First-principles data

HSE06 predicts that a neutral vacancy on the Al sublattice (VAl) (site 1 of 4) in trigonal Mg3LaAl8 (P3) (36-atom cell) has a density of states within about 0.4 eV of the Fermi level of 0.380 states/eV per atom.
r2SCAN gives a neutral vacancy on the Zr sublattice (VZr) (8-fold site) in tetragonal Zr3AgZn2 (P4/mmm) (24-atom cell) a density of states within about 0.4 eV of the Fermi level of 0.841 states/eV per atom.
optB88-vdW gives orthorhombic Ta2Ti3WRu6 (Immm) a density of states within about 0.4 eV of the Fermi level of 0.716 states/eV per atom.
r2SCAN predicts that a neutral Mg-on-Sc antisite in Mg7Sc (I4/mmm) (72-atom cell) has a density of states within about 0.4 eV of the Fermi level of 0.504 states/eV per atom.
PBEsol gives a neutral Hf vacancy in HfTaV2Ge2 (P4mm) (24-atom cell) a density of states within about 0.4 eV of the Fermi level of 0.534 states/eV per atom.
HSE06 predicts that Ag replacing Cu (AgCu) (site 2 of 4) in trigonal SrCa3Cu4 (P3m1) (1 in 16) has a density of states within about 0.4 eV of the Fermi level of 0.510 states/eV per atom.
r²SCAN+rVV10 predicts that orthorhombic WCoGe (Pnma) has a density of states within about 0.4 eV of the Fermi level of 0.647 states/eV per atom.
PBEsol gives a neutral vacancy on the Al sublattice (VAl) (14-fold site) in rhombohedral Ru2CoAgAl4 (R-3m) (32-atom cell) a density of states within about 0.4 eV of the Fermi level of 0.318 states/eV per atom.
PBEsol predicts that Ta2NbSb (P42/mmc) has a density of states within about 0.4 eV of the Fermi level of 0.571 states/eV per atom.
r2SCAN gives a neutral Fe vacancy (site 2 of 3) in Hf6Fe5Ni (Immm) (24-atom cell) a density of states within about 0.4 eV of the Fermi level of 0.544 states/eV per atom.
r2SCAN gives Al replacing Ge (AlGe) in trigonal Cu2GeSe3 (P31m) (1 in 6) a density of states within about 0.4 eV of the Fermi level of 0.371 states/eV per atom.
vdW-DF-cx predicts that tetragonal IrO2 (P42/mnm) has a density of states within about 0.4 eV of the Fermi level of 0.483 states/eV per atom.
r2SCAN gives O replacing B (OB) in tau-Co20Al3B6 (1 in 6) a density of states within about 0.4 eV of the Fermi level of 0.764 states/eV per atom, a spin polarisation near the Fermi level of -53.98 %, a net spin moment of the cell of 26.4 μB and a largest spin moment on one atom of 1.869 μB.
BEEF-vdW predicts that monoclinic Lu4Pd3PtSi4 (C2) has a density of states within about 0.4 eV of the Fermi level of 0.564 states/eV per atom.
BEEF-vdW predicts that Sb replacing Si (SbSi) in trigonal Fe2Si (P-3m1) (1 in 12) has a density of states within about 0.4 eV of the Fermi level of 0.650 states/eV per atom, a spin polarisation near the Fermi level of 25.49 %, a net spin moment of the cell of 25.24 μB and a largest spin moment on one atom of 2.595 μB.
HSE06 gives Ga replacing B (GaB) (9-fold site) in orthorhombic Fe3B4 (Immm) (1 in 20) a density of states within about 0.4 eV of the Fermi level of 0.211 states/eV per atom, a spin polarisation near the Fermi level of -37.22 %, a net spin moment of the cell of 45.79 μB and a largest spin moment on one atom of 3.347 μB.
LDA predicts that monoclinic MnW3B8 (Pm) has a density of states within about 0.4 eV of the Fermi level of 0.403 states/eV per atom and a largest spin moment on one atom of 0.000 μB.
r2SCAN predicts that a (1 0 0) slab of β-TiCu4 (4.5 Å film) has a density of states within about 0.4 eV of the Fermi level of 0.593 states/eV per atom.
MS2 predicts that neutral antisite Al on the Pt sublattice (AlPt) in tetragonal PtNiAl2 (I-4m2) (36-atom cell) has a density of states within about 0.4 eV of the Fermi level of 0.224 states/eV per atom.
rev-vdW-DF2 gives Au replacing Pt (AuPt) (next to 1 Al, 7 Pt and 4 Zn) in orthorhombic Pt5Zn2Al (Pbam) (1 in 20) a density of states within about 0.4 eV of the Fermi level of 0.347 states/eV per atom.
HSE06 predicts that a neutral Mg-on-Sr antisite (next to 8 Mg, 5 Sr and 1 Y) in Sr3Mg4Y (P4/mmm) (32-atom cell) has a density of states within about 0.4 eV of the Fermi level of 0.714 states/eV per atom.
PBEsol predicts that Hf2TiSnS6Se2 (Cm) has a density of states within about 0.4 eV of the Fermi level of 0.204 states/eV per atom.
PBEsol gives Ta replacing Ti (TaTi) in cubic TiNi2Sn (Fm-3m) (1 in 8) a density of states within about 0.4 eV of the Fermi level of 0.628 states/eV per atom.
r2SCAN predicts that vanadium replacing Hf in rhombohedral Hf6O (R-3) (1 in 24) has a density of states within about 0.4 eV of the Fermi level of 0.589 states/eV per atom.